According to rev-vdW-DF2, Sn on Te's site in free-standing monolayer 2H-MoTe2 (remark: a lower bound, as the guest's own compounds aren't counted; not checked against measurements) has an E_f(q = 0), Mo-rich, μ_Sn = μ(α-Sn) of 1.72 eV and an E_f(q = 0), Te-rich, μ_Sn = μ(α-Sn) of 1.98 eV. According to HSE06, a pair made of an oxygen-site vacancy and a substitutional carbon impurity at the oxygen site in ordered Hf0.5Zr0.5O2 (Pc) (polar orthorhombic phase, Hf and Zr in alternate (001) planes, charge +1, spin 1/2, on the O site with 2 Hf and 2 Zr at a mean 2.19 Å and the O site with 2 Hf and 2 Zr at a mean 2.19 Å, about C1 symmetry, nucleus: O with 2 Hf at 2.06 to 2.12 Å and 1 Zr at 2.11 Å, 2.83 Å from the atom with the most spin) (remark: this charge is never the stable one) has a ¹⁷O A-tensor eigenvalue of smallest magnitude of -3.89 MHz, a ¹⁷O HFC principal value Aii (second largest in magnitude) of -4.01 MHz, an oxygen-17 hyperfine interaction tensor eigenvalue farthest from zero of -16.9 MHz and a core-polarisation term of the isotropic ¹⁷O HFCC of 3.34 MHz. According to r2SCAN, substitutional Ta on Si sites at the (011) twin boundary in C54 TiSi2 (areal solute density 0.88 atoms/nm², lattice parameters ordered a < b < c) has a d_min(Ta-Si) of 2.50 Å, a d_min(Ta-Ti) of 2.60 Å, a Bader charge on the tantalum solute of 0.39 e and a dilation normal to the GB plane relative to the clean GB of 0.06 Å. At the r2SCAN level, tantalum at the coincidence-lattice interface of molybdenum (110) with the titanium-terminated (111) face of TiN (solute on the most compressed Mo site, one per 0.98 nm², 14:13 cell match, 0.8° rotation, TiN strain 0.2% and -2.7%) (remark: not checked against measurements; an idealized interface, with no sites tried inside the TiN) shows an energy change on moving the solute from a substitutional site in bulk Mo to the segregation site of 0.08 eV. At the PBEsol level, the polar o-phase of HfO2 (Pca2_1) with Sn substituting 3.12% of the cations and 3.12% of the O sites left vacant without charge compensation (stress-free, one SQS (Hf31SnO62), homogeneous switching, polar layers become spacers and spacers become polar) (remark: the same calculation in r2SCAN+rVV10 missed its lab check; another path to the same state is lower; real films switch at far lower fields) shows a homogeneous-switching coercive field from the path's steepest slope, forward of 15.2 MV/cm and an intrinsic coercive field for backward switching, from the steepest slope of the energy path of 13.5 MV/cm. According to r²SCAN+rVV10, the etch step (*Si)2(*SiH)SiF + HCl(g) → (*Si)(*SiH)SiClF + *SiH (HCl breaking the Si-Si back bond) on silicon (100)-(2×1) with a single hydrogen on each dimer atom (A = 1.18 nm² per surface cell) has a r(Si-Cl) at the TS, bond formed of 2.83 Å, a r(Si-H) at the TS, bond formed of 1.70 Å, a Cl-H separation at the saddle point (bond broken in the reaction) of 1.83 Å, a Si···Si separation in the transition state, a bond that is broken of 2.73 Å and an ω_imag at the TS, lower bound on its absolute value of 433 1/cm. At the scalar-relativistic r²SCAN level, the isolated neutral Be–La diatomic system (lowest electronic state found, interaction energy divided by the bare nuclear Coulomb repulsion) (remark: not checked against measurements; r2SCAN's free La atom has a configuration that isn't the lowest in CCSD(T)) shows a ratio of the interatomic potential to the unscreened nuclear Coulomb repulsion at 0.7 Å of 0.0385, a ratio of the interatomic potential to the unscreened nuclear Coulomb repulsion at 0.8 Å of 0.0283, a ratio of the interatomic potential to the unscreened nuclear Coulomb repulsion at 0.9 Å of 0.0212, a ratio of the interatomic potential to the unscreened nuclear Coulomb repulsion at 1 Å of 0.0159, a ratio of the interatomic potential to the unscreened nuclear Coulomb repulsion at 1.1 Å of 0.0117 and a ratio of the interatomic potential to the unscreened nuclear Coulomb repulsion at 1.2 Å of 0.00848. At the harmonic transition-state theory on RPBE//rev-vdW-DF2 level, the reaction MoO2(NH2)* → MoO2(NH)* + H* on Mo/N-terminated β-Mo2N(001) shows a log₁₀ of the forward rate constant kf (s⁻¹) at 200 °C of 1.1, a log₁₀ of the forward rate constant kf (s⁻¹) at 300 °C of 3.3, a log₁₀ of the forward rate constant kf (s⁻¹) at 400 °C of 4.9 and a log10 of the backward rate constant in site⁻¹ s⁻¹ at 300 °C and unit coverages of 3.1. According to HSE06 on r²SCAN geometries, an O atom (bonded to 1 In and 3 Zn; 3.49 Å from the defect) at an O vacancy (charge 0; the missing O was bonded to 2 Ga and 2 Zn; nearest metals Ga at 1.4 Å, Ga at 1.6 Å, Zn at 2.1 Å, Zn at 2.5 Å and Zn at 3.3 Å) in amorphous 1:3:6 indium-gallium-zinc oxide (remark: such values missed their lab check; a learned potential made the glass) has a ¹⁷O quadrupolar coupling constant C_Q of 2.47 MHz. At the r²SCAN+rVV10 level, a freestanding (001) film of orthorhombic TiO2 (brookite, space group Pbca) with a thickness of 10 cation layers (bare slab, Miller indices for a 9.2 × 5.4 × 5.1 Å cell) (remark: not checked against measurements; these methods wrongly put other TiO2 phases below rutile) shows a relative energy with respect to the bulk rutile phase (P42/mnm) of 202.7 meV per cation and a relative energy of the corresponding bulk phase (bulk rutile, P42/mnm, taken as zero) of -15.8 meV per cation. According to transition-state theory on rev-vdW-DF2//r²SCAN+rVV10 (no better than guessing on published processes), the initial uptake of tricarbonyl(cycloheptatriene)molybdenum after the inhibitor 3-hexyne (100 Pa; a layer with a one-molecule gap in each cell wherever it stays) on bare Mo(110) versus amorphous Si3N4 with 4.3 NH2 and 4.3 NH per nm² (precursor at 10 Pa) (remark: this method missed its lab check on sticking probabilities; first steps on ideal surfaces, not a film's selectivity; one patch of a glass that a learned potential made; the slab has a lower form; this approach missed its lab check on selectivity; uptake on Mo(110) is rough) has an orders of magnitude by which uptake on Mo(110) is faster than on Si3N4 at 150 °C of 15.4, an orders of magnitude by which uptake on Mo(110) is faster than on Si3N4 at 250 °C of 13.5 and an orders of magnitude by which uptake on Mo(110) is faster than on Si3N4 at 350 °C of 12.0. According to ωB97M-V//r²SCAN+rVV10, GeMe4 adsorbed on α-cristobalite SiO2(101) with 4.9 single silanols per nm² (molecular adsorption, coverage 0.61 nm⁻²) (remark: the same calculation in r2SCAN+rVV10 missed its lab check) has an adsorbate binding energy Eb (more negative = stronger binding) of -0.46 eV. According to rev-vdW-DF2, the reaction WO2Cl2* + SiH3* → WO2Cl* + SiH3Cl* on the Si-terminated tetragonal WSi2(112) surface (remark: this method puts whole depositions too far uphill) has a reaction energy E_rxn, non-interacting separate adsorbates of 0.43 eV. At the ωB97M-V//ωB97X-D3(BJ) level, gaseous CF3OCHF2 (name: difluoromethyl trifluoromethyl ether) shows an O(2p) character of the hole left by vertical ionisation of 65 %, a F(2p) character of the hole left by vertical ionisation of 29 % and an RMS radius of the vertically ionized orbital of 1.4 Å. According to B2GP-PLYP-D3(BJ)//ωB97X-D3(BJ), the F-loss channel forming TaH2F2⁻ in DEA to gaseous TaH2F3 (remark: not checked against measurements; a ground state's spin is unsure) has a thermochemical threshold at 0 K of 5.11 eV. At the transition-state theory on optB88-vdW//r²SCAN+rVV10 (no better than guessing on published processes) level, the initial uptake of MoCl5 after the inhibitor (dimethylamino)trimethylsilane (100 Pa; a layer with a one-molecule gap in each cell wherever it stays) on bare TiC(100) vs. amorphous SiO2 (4.1 OH nm⁻²) (10 Pa precursor partial pressure) (remark: r2SCAN+rVV10 missed its lab check on sticking probabilities; first steps on ideal surfaces, not a film's selectivity; one patch of a glass that a learned potential made; the slab has a lower form; this approach missed its lab check on selectivity) shows a log₁₀ of the uptake selectivity ratio, TiC(100) over SiO2, at 250 °C of 5.6. According to transition-state theory on optB88-vdW//r²SCAN+rVV10, the reaction [C5H9O2]* + MoO2Cl2 → Cl* + [C5H9O2]MoO2Cl at a full inhibitor layer of pivalic acid (bound by tBuCOOH + NH2* → C5H9O2* + NH3; 3.4 per nm²) on amorphous Si3N4 with 4.3 NH2 and 4.3 NH per nm² (1.16 nm² cell, gas at 10 Pa) (remark: not checked against measurements; a higher saddle may lie on the way; an unconfirmed saddle; its edge-sharing tetrahedra may be unusually reactive; one patch of a glass that a learned potential made; the by-product is still bonded; the slab has a lower form; with estimated vibrations) has a log10 of the rate constant of the reverse reaction in s⁻¹ at 400 °C of 6.4. According to rev-vdW-DF2, SiHBr3(a) → SiBr3(a) + H(a) on the Mo(321) facet (remark: this method missed its lab check; it probably has a faster way to split; only an estimate, as no saddle converged; a reactant or product has no intact minimum) has an ETS relative to the gas-phase reactant of -1.02 eV. At the RPBE level, Ni substituting for Al at the (101)[010] symmetric tilt grain boundary in θ-CuAl2 (one solute atom per 0.92 nm²) (remark: not checked against measurements; a lower structure of the clean boundary exists) shows a Rice-Wang embrittlement energy per solute atom, signed negative for embrittlers and positive for cohesion enhancers, solute not redistributed after cleavage of 0.56 eV. At the r²SCAN+rVV10 level, the reaction O-H* + MoOCl4 → O-MoOCl3* + HCl on model native oxide of W: a-WO3, 4.1 OH nm⁻² (slab cell with a surface area of 1.46 nm²) (remark: one patch of a glass that a learned potential made) shows a length of the new Mo-O bond in the product of 2.03 Å. At the HSE06 level, substitutional gallium (Ga_In) with additional hydrogen near the a-HfO2/a-In2O3 heterointerface (distance from interface 1 into the amorphous In2O3: 3.1 Å) (remark: one site in one model; not checked against measurements) shows a binding energy of H relative to a free H atom (positive if bound), charge state +2 before and after binding of 3.52 eV, a binding energy of H relative to a free H atom (positive if bound), charge state +1 before and after binding of 4.90 eV, a H binding energy with EF at the valence band edge of a-In2O3 (free-atom reference, positive = bound) of 5.65 eV, an Eb(H) at EF = midgap of a-In2O3 (vs. free H atom, Eb > 0 means bound) of 4.63 eV and a hydrogen binding energy (positive when bound, relative to the free atom) for EF at the bottom of the conduction band of amorphous In2O3 of 3.92 eV. According to RPBE, one adsorbed F atom on the bare (100) surface of TiN (remark: not checked against measurements; the program warned about an electronic state) has an adatom adsorption energy E_ads (gas-phase atom as zero, negative if bound) of -5.140 eV. According to scalar-relativistic LDA, the isolated neutral P–Ba diatomic system (ΔE = E_pair − ΣE_atom, lowest electronic state identified) (remark: not checked against measurements) has a pair potential V(r) at r = 1.2 Å of 73.38 eV, a pair potential V(r) at r = 1.3 Å of 48.89 eV, a pair potential V(r) at r = 1.4 Å of 31.75 eV, a pair potential V(r) at r = 1.5 Å of 20.21 eV, a pair potential V(r) at r = 1.6 Å of 12.53 eV and a pair potential V(r) at r = 1.8 Å of 3.885 eV. At the PBE0-D3(BJ)//ωB97X-D3(BJ) level, the gas-phase dissociative electron attachment e⁻ + SiF4(NH3) → SiF4⁻ + NH3 (remark: not checked against measurements) shows a thermochemical threshold at 0 K of 0.57 eV.